Task: estimate the HSE result for an aluminum dopant on a lanthanum site in hexagonal La₂O₃ (space group P-3m1) (charge +1, spin 1/2, about Cs symmetry, nucleus: La with 7 O at 2.35 to 2.77 Å, 4.98 Å from the atom with the most spin, mean of 2 alike) (remark: the isotropic part lacks core polarization).
Answer: ¹³⁹La isotropic hyperfine coupling constant 1.81 MHz and ¹³⁹La dipolar hyperfine term A_dip (A∥ = A_iso + 2A_dip) 0.59 MHz